{"compound": "BaAlSi5O2N7", "space_group": "P1", "method": "HSE06", "ε_inf": 3.67, "n": 1.91, "refractive index anisotropy (Δn)": 0.039, "sub-bandgap reflectance": 0.098, "clamped-ion polarisability [Å³ per formula unit]": 22.0}
{"compound": "Pt2SnS6", "space_group": "C2/m", "system": "at 600 K", "method": "r²SCAN+rVV10", "phonon thermal conductivity (κ_ph) [W/m-K]": 15, "isotopically pure κ_ph [W/m-K]": 16, "lattice thermal conductivity κ_L for 100 nm grains [W/m-K]": 8.8, "thermal diffusivity of the lattice [mm²/s]": 8.0, "heat capacity at constant volume (C_v) [MJ/(m³ K)]": 1.94, "heat-capacity-weighted anharmonic phonon linewidth as a percentage of frequency": 1.3}
{"compound": "wolframite-type gallium niobate", "system": "at 600 K", "method": "r2SCAN", "median free path of the heat carriers [nm]": 8.6, "median speed of heat-carrying phonons [km s⁻¹]": 3.4, "median phonon lifetime (heat-carrying modes) [ps]": 2.3}
{"compound": "Sc5Sb4Te", "space_group": "I4/m", "method": "PBEsol+SOC", "energy below which phonons contribute half of the electrical resistivity at 77 K [meV]": 13}
{"compound": "Zn2OS", "space_group": "I-42d", "method": "r2SCAN", "dominant Raman mode frequency [cm^-1]": 204, "strongest Raman peak area as % of total spectral area": 63, "Raman scattering efficiency of the most intense mode [×10⁻⁹ per cm per sr]": 200, "differential Raman cross section per unit volume summed over all lines [×10⁻⁹ per cm per sr]": 310, "average electronic permittivity ε_el": 5.16}
{"compound": "CoSbP", "space_group": "P2_1/c", "method": "r²SCAN+SOC", "remark": "The undoped crystal's own electrons and holes change the coefficient by 10 μV/K or more up to 10¹⁸ per cm³ at 300 K, up to 10¹⁹ at 600 K and up to 10²⁰ at 900 K, and the second set's often at heavier doping and lower temperature too. Those values hang on the gap, and on giving electrons and holes the same relaxation time. r2SCAN usually makes a gap too narrow. HSE06 gives these bands a gap of 0.28 eV", "undoped Seebeck coefficient at 300 K in the density-of-states scattering model [uV/K]": 310, "undoped Seebeck coefficient at 600 K in the density-of-states scattering model [uV/K]": 198, "undoped Seebeck coefficient at 900 K in the density-of-states scattering model [uV/K]": 148}
{"compound": "kyanite-type Al2GeO5", "method": "r2SCAN", "average phonon frequency of the Al atoms [cm^-1]": 425, "average phonon frequency of the Ge atoms [cm^-1]": 314, "average phonon frequency of the O atoms [cm^-1]": 533}
{"compound": "quartz-type aluminum arsenate", "method": "r2SCAN", "c_v at 298 K [J/g·K]": 0.600}
{"compound": "V2OF7", "space_group": "Cm", "method": "r²SCAN+U+rVV10 and HSE06", "frequency of the strongest IR mode [cm^-1]": 767, "band strength A of the most intense IR absorption [km/mol]": 672, "total integrated IR intensity [km/mol]": 3181, "largest ω_LO among the polar modes [cm^-1]": 1118}
{"compound": "LaBiS", "space_group": "P4/nmm", "method": "PBEsol+SOC", "unscreened plasma energy ħω_pl [eV]": 4.1, "rms Fermi velocity [×10⁶ m/s]": 1.04, "D(E_F) including both spins [per eV per atom]": 0.16, "electron–phonon coupling constant λ": 0.18, "λ_tr": 0.19, "energy below which phonons contribute 50% of the transport coupling constant λ_tr [meV]": 13}
{"compound": "ordered Mg0.5Cd0.5Te", "space_group": "Cm", "system": "electron carriers", "method": "r²SCAN+SOC", "thermopower S with 1e+18 carriers/cm³ at 900 K [uV/K]": -410, "thermopower S with 1e+19 carriers/cm³ at 900 K [uV/K]": -221, "thermopower S with 1e+20 carriers/cm³ at 900 K [uV/K]": -90}
{"compound": "K2Pt(IO3)6", "space_group": "R-3", "system": "electrons", "method": "HSE06+SOC", "remark": "The electrons are so heavy that they may hop rather than move in bands, which the calculation assumes", "thermopower S with 1e+18 carriers/cm³ at 600 K [uV/K]": -802, "thermopower S with 1e+19 carriers/cm³ at 600 K [uV/K]": -604, "thermopower S with 1e+20 carriers/cm³ at 600 K [uV/K]": -406, "thermopower S with 1e+21 carriers/cm³ at 600 K [uV/K]": -210}
{"compound": "SrSc2Si3O10", "space_group": "P2_1/m", "system": "at 600 K", "method": "r2SCAN", "3rd-order/2nd-order force ratio in percent for thermal displacements with classical statistics": 20, "percent 4-phonon contribution to τ⁻¹ of heat-carrying phonons": 12, "100 × κ_C/(κ_P + κ_C)": 26}
{"compound": "Cr2ZrO8", "space_group": "P-3m1", "system": "electrons", "method": "HSE06+SOC", "thermopower S with 1e+18 carriers/cm³ at 300 K [uV/K]": -602, "thermopower S with 1e+19 carriers/cm³ at 300 K [uV/K]": -405, "thermopower S with 1e+20 carriers/cm³ at 300 K [uV/K]": -222, "thermopower S with 1e+21 carriers/cm³ at 300 K [uV/K]": -80}
{"compound": "α-gadolinium pyrosilicate", "method": "r2SCAN", "largest phonon frequency in the Brillouin zone [cm^-1]": 1070, "maximum longitudinal phonon frequency at the Gamma point [cm^-1]": 1069, "arithmetic mean of the phonon frequencies [cm^-1]": 440, "Debye temperature θ_D from the average phonon frequency [K]": 844, "largest frequency gap in the phonon band structure [cm^-1]": 99, "zero-point energy (ZPE) [meV atom⁻¹]": 81.8}
{"compound": "Ba4Sb2O", "space_group": "I4mm", "method": "r2SCAN", "powder SHG coefficient [pm/V]": 19.7, "largest nonlinear optical coefficient d with fundamental and second harmonic polarised in the same direction [pm/V]": 39.9, "nonlinear optical Miller delta δ_M [pm/V]": 0.059}
{"compound": "Cu2MgSnS4", "space_group": "I-42m", "method": "r²SCAN+SOC", "remark": "The undoped crystal's own electrons and holes change the coefficient by 10 μV/K or more up to 10¹⁸ per cm³ at 600 K and up to 10¹⁹ at 900 K, and the second set's often at heavier doping and lower temperature too. Those values, of which some even have their sign reversed, hang on the gap, and on giving electrons and holes the same relaxation time. r2SCAN usually makes a gap too narrow. HSE06 gives these bands a gap of 1.47 eV", "equilibrium electron-hole pair density of the undoped crystal at 300 K [per cm³]": 8.4e+13, "equilibrium electron-hole pair density of the undoped crystal at 600 K [per cm³]": 1.1e+17, "equilibrium electron-hole pair density of the undoped crystal at 900 K [per cm³]": 1.7e+18}
{"compound": "SrAuScS3", "space_group": "P2_1/m", "system": "at 600 K", "method": "r2SCAN", "upper cut-off frequency enclosing 50% of the integrated spectral thermal conductivity κ(ω) [cm^-1]": 56, "upper cut-off frequency enclosing 90% of the integrated spectral thermal conductivity κ(ω) [cm^-1]": 193}
{"compound": "K2BeF4", "space_group": "Pnma", "method": "r2SCAN", "average phonon frequency of the K atoms [cm^-1]": 130, "average phonon frequency of the Be atoms [cm^-1]": 733, "average phonon frequency of the F atoms [cm^-1]": 271}
{"compound": "SrLaMgTaO6", "space_group": "Pc", "system": "at 600 K", "method": "r2SCAN", "upper cut-off frequency enclosing 50% of the integrated spectral thermal conductivity κ(ω) [cm^-1]": 51, "upper cut-off frequency enclosing 90% of the integrated spectral thermal conductivity κ(ω) [cm^-1]": 273}
{"compound": "åkermanite-type Ba2MnGe2O7", "method": "r²SCAN+U", "c_v at 298 K [J/g·K]": 0.401}
{"compound": "ordered Hf0.75Zr0.25O2", "space_group": "I-42m", "method": "r2SCAN", "highest linear electro-optical (Pockels) coefficient [pm/V]": 0.40, "largest EO figure of merit n³r [pm/V]": 4.18, "max. EO figure of merit n³r/ε_r (ε_r parallel to the field) [pm/V]": 0.21}
{"compound": "Sr2FePdO6", "space_group": "R-3", "method": "r²SCAN+U", "square root of the per-axis mean-square displacement (MSD) of Sr at 298 K [Å]": 0.088, "square root of the per-axis mean-square displacement (MSD) of Fe at 298 K [Å]": 0.067, "square root of the per-axis mean-square displacement (MSD) of Pd at 298 K [Å]": 0.058, "square root of the per-axis mean-square displacement (MSD) of O at 298 K [Å]": 0.102}
{"compound": "Ba3Se4I2", "space_group": "C2/c", "system": "at 300 K", "method": "r²SCAN+rVV10", "upper cut-off frequency enclosing 50% of the integrated spectral thermal conductivity κ(ω) [cm^-1]": 24, "upper cut-off frequency enclosing 90% of the integrated spectral thermal conductivity κ(ω) [cm^-1]": 79}